DFT results

## α-AlF3(01-12) with one extra AlF3 formula unit, reaction Al(OH)3* → Al(OH)3(g) at the added Al atom (originally bonded to 5 F), 1.92 nm² surface cell
rev-vdW-DF2//r2SCAN+rVV10 results
remark: not checked against measurements; a state is an ion pair, not a neutral adsorbed molecule
energy change on desorption of the etch product: 4.10 eV

## (10-10) surface of LaCl3, reaction La(SMe2)* + 3 Cl* → La vacancy + LaCl3(SMe2)(g) at a top La atom (originally bonded to 8 Cl), 1.96 nm² surface cell
HSE06-D3(BJ)//r2SCAN+rVV10 results
remark: not checked against measurements
energy change on desorption of the etch product: 5.07 eV

## bare (010) surface of β-Ga2O3, reaction GaCl3(PEt3)* + 3 H* (on O) → Ga vacancy holding 3 H + GaCl3(PEt3)(g) at a top Ga atom (originally bonded to 3 O), 1.37 nm² surface cell
RPBE//r2SCAN+rVV10 results
remark: not checked against measurements; a state may be metastable; the surface is metastable, as it has a lower form
energy change on desorption of the etch product: 0.71 eV

## clean (111) surface of bixbyite Y2O3, reaction Y(CH3COO)3* + 3 H* (on O) → Y vacancy holding 3 H + Y(CH3COO)3(g) at a top Y atom (originally bonded to 5 O), 1.94 nm² surface cell
ωB97M-V//r2SCAN+rVV10 results
remark: not checked against measurements; a state may be metastable
energy change on desorption of the etch product: 6.96 eV

## unfunctionalized hexagonal La2O3(0001), reaction LaCl3(CO)2* + 3 H* (on O) → La vacancy holding 3 H + LaCl3(CO)2(g) at a top La atom (originally bonded to 6 O), 1.20 nm² surface cell
ωB97M-V//r2SCAN+rVV10 results
remark: not checked against measurements; a state may be metastable; the last uptake includes an O atom's return to its site
energy change on desorption of the etch product: 4.71 eV

## YF3(010) with one added YF3 unit, reaction Y* + 3 F* → YF3(g) at the added Y atom (originally bonded to 6 F), 1.66 nm² surface cell
ωB97M-V//r2SCAN+rVV10 results
remark: not checked against measurements
energy change on desorption of the etch product: 3.41 eV

## GaF3(01-12) (5-fold-coordinated site), reaction Ga(CO)2* + 3 F* → Ga vacancy + GaF3(CO)2(g) at a top Ga atom (originally bonded to 5 F), 2.01 nm² surface cell
RPBE//r2SCAN+rVV10 results
remark: not checked against measurements; a state may be metastable
energy change on desorption of the etch product: 1.02 eV

## amorphous ZrF4 model, reaction ZrBr* + 3 F* → Zr vacancy + ZrF3Br(g) at a top Zr atom (originally bonded to 6 F), 1.39 nm² surface cell
r2SCAN+rVV10 results
remark: not checked against measurements; one site of one small amorphous model
energy change on desorption of the etch product: 2.91 eV

## (110) surface of CuBr, reaction Cu* + Br* → Cu vacancy + CuBr(g) at a top Cu atom (originally bonded to 3 Br), 1.78 nm² surface cell
ωB97M-V//r2SCAN+rVV10 results
remark: not checked against measurements; the whole slab distorted, so it may not be the real surface
energy change on desorption of the etch product: 2.86 eV

## fluorinated MgO(111), with 13.1 F per nm², reaction MgCl* + F* → Mg vacancy + MgFCl(g) at a top Mg atom (originally bonded to 3 O and 3 F), 1.22 nm² cell
HSE06-D3(BJ)//r2SCAN+rVV10 results
remark: not checked against measurements
energy change on desorption of the etch product: 6.35 eV

## fluorinated rutile SnO2(110) (9.3 F/nm²), reaction Sn(CF3COO)4* → Sn vacancy + Sn(CF3COO)4(g) at a top Sn atom (originally bonded to 5 O and 1 F), 1.29 nm² surface cell
rev-vdW-DF2//r2SCAN+rVV10 results
remark: not checked against measurements; a state may be metastable; sensitive to the slab's thickness
energy change on desorption of the etch product: 2.44 eV

## amorphous HfOF2, reaction HfI2* + 2 F* → Hf vacancy + HfF2I2(g) at a top Hf atom (originally bonded to 6 F), 1.39 nm² cell
ωB97M-V//r2SCAN+rVV10 results
remark: not checked against measurements; a state may be metastable; one site of one small amorphous model
energy change on desorption of the etch product: 2.93 eV

## FeF3(01-12) (5-fold-coordinated site), reaction Fe* + 3 F* → Fe vacancy + FeF3(g) at a top Fe atom (originally bonded to 5 F), 1.33 nm² surface cell
HSE06-D3(BJ)//r2SCAN+rVV10 results
remark: not checked against measurements
energy change on desorption of the etch product: 4.42 eV

## (10-14) surface of MgCl2, reaction Mg(SCH3)2* → Mg vacancy + Mg(SCH3)2(g) at a top Mg atom (originally bonded to 5 Cl), 1.56 nm² surface cell
HSE06-D3(BJ)//r2SCAN+rVV10 results
remark: not checked against measurements
energy change on desorption of the etch product: 4.15 eV

## ScF3(100) (5-fold-coordinated site), reaction Sc(acnac)* + 2 F* → Sc vacancy + ScF2(acnac)(g) (acnac = 4-iminopent-2-en-2-olate) at a top Sc atom (originally bonded to 5 F), 1.62 nm² surface cell
rev-vdW-DF2//r2SCAN+rVV10 results
remark: not checked against measurements; includes a rearrangement of the surface; the vacancy's form may be peculiar to r2SCAN+rVV10
energy change on desorption of the etch product: 4.82 eV

## (110) surface of MgF2, reaction Mg(OH)2* → Mg vacancy + Mg(OH)2(g) at a top Mg atom (originally bonded to 5 F), 1.58 nm² surface cell
rev-vdW-DF2//r2SCAN+rVV10 results
remark: not checked against measurements
energy change on desorption of the etch product: 5.64 eV